Simulation summary

Calculations on F/Cu(111) adlayer system with atomic F (0.9 nm² of surface per periodic cell) with harmonic free energies on rev-vdW-DF2 (remark: rough, and ignores reactions) yield an equilibrium coverage at 200 °C and 10 Pa F₂ of 15.5 per nm², an equilibrium coverage at 300 °C and 10 Pa F₂ of 15.5 per nm² and an equilibrium coverage at 400 °C and 10 Pa F₂ of 15.5 per nm².
Calculations on an adlayer of atomic H on Hf/N-terminated HfN(100) (1.03 nm² cell) with harmonic free energies on rev-vdW-DF2 (remark: not checked against measurements; rough, and ignores reactions) yield an equilibrium coverage at 200 °C and 10 Pa H₂ of 0.0 per nm², an equilibrium coverage at 300 °C and 10 Pa H₂ of 0.0 per nm² and an equilibrium coverage at 400 °C and 10 Pa H₂ of 0.0 per nm².
Calculations on an adlayer of PF3 on Ni/Si-terminated NiSi(010) (axes b < a < c) (1.16 nm² cell) with harmonic free energies on RPBE//rev-vdW-DF2 (remark: not checked against measurements; rough, and ignores reactions) yield an equilibrium coverage at 200 °C and 10 Pa PF₃ of 0.0 per nm², an equilibrium coverage at 300 °C and 10 Pa PF₃ of 0.0 per nm² and an equilibrium coverage at 400 °C and 10 Pa PF₃ of 0.0 per nm².
Calculations on NH₃(ads) on Ni(111) (0.85 nm² of surface per periodic cell) with harmonic free energies on optB88-vdW//rev-vdW-DF2 (remark: not checked against measurements; rough, and ignores reactions) yield an equilibrium coverage at 200 °C and 10 Pa NH₃ of 0.0 per nm², an equilibrium coverage at 300 °C and 10 Pa NH₃ of 0.0 per nm² and an equilibrium coverage at 400 °C and 10 Pa NH₃ of 0.0 per nm².
With harmonic free energies on optB88-vdW//rev-vdW-DF2, we obtain for NH₃ adlayer/HfSi(210) (Si-terminated, b < c < a) (1.07 nm² of surface per periodic cell) (remark: not checked against measurements; rough, and ignores reactions) an equilibrium coverage at 200 °C and 10 Pa NH₃ of 1.9 per nm², an equilibrium coverage at 300 °C and 10 Pa NH₃ of 0.0 per nm² and an equilibrium coverage at 400 °C and 10 Pa NH₃ of 0.0 per nm².
Calculations on a layer of atomically adsorbed oxygen on the (131) face of C54 TiSi₂ terminated by Si and Ti (indexed with a < b < c) (1.11 nm² of surface per periodic cell) with harmonic free energies on RPBE//rev-vdW-DF2 (remark: not checked against measurements; rough, and ignores reactions; a lower bound, as no denser layer was counted) yield an equilibrium coverage at 200 °C and 10 Pa O₂ of 16.3 per nm², an equilibrium coverage at 300 °C and 10 Pa O₂ of 16.3 per nm² and an equilibrium coverage at 400 °C and 10 Pa O₂ of 16.3 per nm².
With harmonic free energies on RPBE//rev-vdW-DF2, we obtain for a layer of N adatoms on tetragonal MoSi₂(110) with Mo/Si termination (1.25 nm² of surface per periodic cell) (remark: not checked against measurements; rough, and ignores reactions) an equilibrium coverage at 300 °C and 10 Pa N₂ of 0.8 per nm² and an equilibrium coverage at 400 °C and 10 Pa N₂ of 0.8 per nm².
With harmonic free energies on rev-vdW-DF2, we obtain for PF₃-covered Al-terminated RuAl(100) (1.07 nm² of surface per periodic cell) (remark: not checked against measurements; rough, and ignores reactions) an equilibrium coverage at 300 °C and 10 Pa PF₃ of 1.9 per nm² and an equilibrium coverage at 400 °C and 10 Pa PF₃ of 0.9 per nm².
Calculations on an adlayer of atomic F on Si/Ti-terminated Ti5Si3(0001) (1.44 nm² cell) with harmonic free energies on optB88-vdW//rev-vdW-DF2 (remark: not checked against measurements; rough, and ignores reactions; a lower bound, as no denser layer was counted) yield an equilibrium coverage at 200 °C and 10 Pa F₂ of 18.1 per nm², an equilibrium coverage at 300 °C and 10 Pa F₂ of 18.1 per nm² and an equilibrium coverage at 400 °C and 10 Pa F₂ of 18.1 per nm².
With harmonic free energies on rev-vdW-DF2, we obtain for an adlayer of NH3 on Co/Si-terminated CoSi(100) (1.17 nm² cell) (remark: not checked against measurements; rough, and ignores reactions) an equilibrium coverage at 200 °C and 10 Pa NH₃ of 0.9 per nm², an equilibrium coverage at 300 °C and 10 Pa NH₃ of 0.0 per nm² and an equilibrium coverage at 400 °C and 10 Pa NH₃ of 0.0 per nm².
With harmonic free energies on rev-vdW-DF2, we obtain for an atomic H overlayer on the mixed Sc/Si termination of ScSi(010) (axis convention c < a < b) (1.16 nm² of surface per periodic cell) (remark: not checked against measurements; rough, and ignores reactions) an equilibrium coverage at 200 °C and 10 Pa H₂ of 0.0 per nm², an equilibrium coverage at 300 °C and 10 Pa H₂ of 0.0 per nm² and an equilibrium coverage at 400 °C and 10 Pa H₂ of 0.0 per nm².
With harmonic free energies on RPBE//rev-vdW-DF2, we obtain for a layer of adsorbed NH₃ on Si-terminated ZrSi₂(021) (lattice parameters c < a < b) (0.92 nm² of surface per periodic cell) (remark: not checked against measurements; rough, and ignores reactions) an equilibrium coverage at 200 °C and 10 Pa NH₃ of 0.0 per nm², an equilibrium coverage at 300 °C and 10 Pa NH₃ of 0.0 per nm² and an equilibrium coverage at 400 °C and 10 Pa NH₃ of 0.0 per nm².
With harmonic free energies on RPBE//rev-vdW-DF2, we obtain for an adlayer of PF3 on Ni-terminated δ-Ni2Si(100) (axes b < a < c) (1.05 nm² cell) (remark: not checked against measurements; rough, and ignores reactions) an equilibrium coverage at 200 °C and 10 Pa PF₃ of 0.0 per nm², an equilibrium coverage at 300 °C and 10 Pa PF₃ of 0.0 per nm² and an equilibrium coverage at 400 °C and 10 Pa PF₃ of 0.0 per nm².
Calculations on an adlayer of atomic N on Co/Si-terminated CoSi2(110) (1.21 nm² cell) with harmonic free energies on r²SCAN+rVV10//rev-vdW-DF2 (remark: not checked against measurements; rough, and ignores reactions; a lower bound, as no denser layer was counted) yield an equilibrium coverage at 200 °C and 10 Pa N₂ of 14.0 per nm².
With harmonic free energies on rev-vdW-DF2, we obtain for an adlayer of atomic N on Al-terminated D023-ZrAl3(110) (1.47 nm² of surface per periodic cell) (remark: not checked against measurements; rough, and ignores reactions; a lower bound, as no denser layer was counted) an equilibrium coverage at 200 °C and 10 Pa N₂ of 10.2 per nm², an equilibrium coverage at 300 °C and 10 Pa N₂ of 10.2 per nm² and an equilibrium coverage at 400 °C and 10 Pa N₂ of 10.2 per nm².
With harmonic free energies on optB88-vdW//rev-vdW-DF2, we obtain for I/Pt(111) adlayer system with atomic I (1.29 nm² of surface per periodic cell) (remark: rough, and ignores reactions) an equilibrium coverage at 300 °C and 10 Pa I2 of 6.2 per nm² and an equilibrium coverage at 400 °C and 10 Pa I2 of 5.4 per nm².